Simulation summary

* ordered InTe0.25S0.75 [No. 6]: TM (remark: doubtful: the k-points may have missed a band edge, or a crossing of bands) computed widest gap near the Fermi level 1.376 eV, computed gap between filled and empty levels 1.376 eV
* CaNiN [No. 131], N-site C, substitution level 1/8: HSE12 density of states within about 0.4 eV of the Fermi level 0.293 states/eV per atom
* (100)-oriented Au5Zn2 surface [No. 15], 12.7 Å thick: HSE06 hybrid DFT computed band gap 0.00 eV
* (100)-oriented CaMg2Ir surface [No. 63], 10.6 Å thick: MACE-MPA-0 (machine-learned potential) surface energy 0.92 J/m2
* InGaAl5P7 [No. 160], neutral P vacancy (site 5 of 7), pure-element reservoirs, 42-atom supercell: DFT (PBEsol) defect formation energy 3.97 eV
* (001)-oriented YbAu3 surface [No. 59], 5.2 Å thick: HSE06 hybrid DFT (remark: doubtful: it includes the strain energy of another functional's geometry) surface energy 0.53 J/m2
* Sc3ZnS [No. 63]: PET-MAD-S 1.6 (machine-learned potential) energy of formation -1.01 eV/atom
* Cd2Hg2SSe3 [No. 156], neutral S vacancy, 32 atoms/cell: r2SCAN meta-GGA mean outward shift of the defect site's first shell of neighbours -0.107 Å, largest shift of a host atom 1.242 Å
* Sn3Se4, Sn-site Ga (site 1 of 2) in a sheet, substitution level 1/12: r2SCAN meta-GGA (remark: doubtful: the cells may differ in a second way, such as a distortion that only some of them made, so their differences needn't come from the stated change) lattice constant a 3.965 Å, height between the outermost atoms 11.06 Å, mean distance from the doped site to its 6 nearest neighbours 2.682 Å, change in area per atom -3.930 %
* (010)-oriented Mg2Y3Au3Zn surface [No. 38], 19.5 Å thick: HSE06 hybrid DFT (remark: doubtful: it includes the strain energy of another functional's geometry) surface energy 1.34 J/m2
* (100)-oriented MnFe7 surface [No. 139], 7.9 Å thick: DFT (PBEsol) mean distance to the nearest neighbour 2.384 Å, distance between the film's outermost nuclei 5.894 Å, shortest distance between two atoms 2.376 Å
* Al2Se3 [No. 36]: rVV10 hole mass (harmonic mean over directions) 0.516 m_e, shear modulus (Hill average) 18.44 GPa, Young's modulus (Hill average) 47.59 GPa, Poisson's ratio (Hill average) 0.290
* Hf2ZrTiSe8, S substituting for Se (site 2 of 4) in a sheet, 1 in 16: SevenNet-l3i5 (machine-learned potential) substitution energy -0.30 eV
* Zr6NbBi [No. 38]: r2SCAN meta-GGA density 7.779 g/cm³, mean distance to the nearest neighbour 2.989 Å, lattice constant a 5.010 Å, lattice constant b 6.969 Å, lattice constant c 10.39 Å, mean distance from Zr to its 10 nearest neighbours 3.151 Å
* PbRu2TiO6 [R3], Sn substituting for Pb, 1 in 4: r2SCAN meta-GGA substitution energy -0.34 eV
* (100)-oriented SrCa2Ga2 surface [No. 139], 14.5 Å thick: r2SCAN+SOC work function 2.72 eV
* Ti6TaCo5 [Immm], (001) surface, 12.6 Å film: DFT (PBEsol) surface energy 2.18 J/m2
* (001)-oriented LuSn2 surface [No. 63], 4.3 Å thick: HSE06 hybrid DFT density of states within about 0.2 eV of the Fermi level 0.167 states/eV per atom
* Ni3Au2CuSn6 [No. 164]: r2SCAN meta-GGA lattice constant a 4.084 Å, lattice constant c 15.72 Å
* AgAlTe2 [No. 31]: SevenNet-0 (machine-learned potential) (remark: without LO-TO splitting) top optical phonon 323 cm-1
* Ca3Mg2Ag [No. 123]: PET-OMat-S (machine-learned potential) lowest optical phonon at the zone centre (negative if imaginary) 61.68 cm⁻¹
* (10-10)-oriented Hf3Rh2PdAl3 surface [No. 189], 6.2 Å thick: HSE06 hybrid DFT work function 3.97 eV
* (100)-oriented InGa3Al2N6 surface [No. 5], 9.6 Å thick: r2SCAN+D3(BJ) electron affinity 3.98 eV
* Mo3Ru [No. 223], neutral Mo vacancy, Ru-rich environment, 32 atoms per supercell: DFT (PBEsol) defect formation energy 2.61 eV
* ScFeSi [No. 129], Fe-site Cu, substitution level 1/8: r2SCAN meta-GGA lattice constant a 3.897 Å, lattice constant c 6.098 Å, mean distance from the doped site to its 4 nearest neighbours 2.382 Å, change in volume per atom 0.005 %
* Pt2NiGe4 [R-3m], neutral Ge vacancy (6-fold site), 28-atom cell: r2SCAN meta-GGA mean outward shift of the defect site's first shell of neighbours 0.097 Å, largest shift of a host atom 0.120 Å
* pyrite-type PtP2, P-site Te, substitution level 1/32: r2SCAN meta-GGA (remark: doubtful: the k-points may have missed a band edge, or a crossing of bands) computed widest gap near the Fermi level 1.237 eV
* MgMnBi2S4Br2 [C2/m], (100) surface, 12.5 Å film: r2SCAN meta-GGA (remark: not the ground state) largest spin moment on one atom 4.428 μB
* (11-20)-oriented Y5CN4 surface [No. 166], 6.9 Å thick: HISS (remark: doubtful) electron affinity 2.30 eV
* MgCdHg2Te4 [No. 160]: PET-OMat-S+D3(BJ) (machine-learned potential) shear modulus (Hill average) 11.92 GPa, Young's modulus (Hill average) 32.43 GPa, elastic constant C11 59.77 GPa, elastic constant C12 31.34 GPa, elastic constant C13 26.62 GPa, elastic constant C33 60.85 GPa
* (110)-oriented Ag2SiAs2 surface [No. 122], 12.0 Å thick: r2SCAN+D3(BJ)-ATM (remark: doubtful: it includes the strain energy of another functional's geometry) surface energy 0.66 J/m2
* Y2VIrRh2 [No. 12]: optPBE-vdW energy of formation -0.78 eV/atom